DFT results

crystal	system	theory	remark	result
Mo(110), with half a layer of O in threefold hollows (2×1)	N atom (in C6H18HfN3; bonded to 2 C and Hf; one of 2 alike) of reacted Hf(NMe2)4 (split into C6H18HfN3 (on Mo and O) and C2H6N (on Mo)), coverage 0.89 per nm²	r²SCAN ΔSCF on r²SCAN+rVV10 geometries	not checked against measurements; other products may be lower	initial-state component of the N 1s chemical shift with respect to N with one Hf and 2 C neighbours in tetrakis(dimethylamino)hafnium vapour, after addition of the pre-adsorption surface work function 1.49 eV
(11-20) 4H-SiC with a nitrided SiO2 dielectric	N atom (bonded to 3 Si at 1.76 to 1.78 Å; 1.8 Å from the defect's centre; 0.9 Å into the 4H-SiC from the interface) at a Si dangling bond (backed by two C and one N) (charge 0; spin moment 1 μB; 0.7 Å into the 4H-SiC from the interface) in a stack	PBEsol ΔSCF on HSE06 geometries	atoms' shifts narrowly missed their lab check; one small model of the interface	N 1s ΔBE, initial-state part (with defect minus without, same atom) 0.06 eV; N 1s chemical shift due to final-state effects, relative to the same atom in the defect-free system -0.08 eV
silicon (100) surface in the 2×1 reconstruction with one fluorine atom bonded to each dimer atom	N atom (bonded to 2 C, and to Si of the surface) of intact adsorbed pyridine, surface coverage 0.85 nm⁻²	r²SCAN ΔSCF on r²SCAN+rVV10 geometries	not checked against measurements; at best metastable, as a reacted form is lower	initial-state part of the N 1s shift (relative to N bonded to 2 C in gaseous pyridine) 4.29 eV
clean TiN(100) slab	N atom (bonded to 2 C and Zr, and to Ti of the surface; N-C 1.46 to 1.47 Å, N-Zr 2.33 Å, N-surface Ti 2.26 Å; one of 2 alike) of intact adsorbed ZrCp(NMe2)3, surface coverage 0.86 nm⁻²	r²SCAN ΔSCF on r²SCAN+rVV10 geometries	its lab check passed, but had no case like this	N 1s XPS shift due to initial-state effects, measured from the substrate's own peak 0.75 eV